Computed values

With a search for hops corrected in HSE06 (with a learned potential, which alone relaxed some or all structures), we obtain for magnesium difluoride (space group No. 162) (ion: F, by: vacancy, directions: 1) a HSE06 hybrid-functional diffusion barrier of fluorine vacancies along the easiest route of 0.76 eV.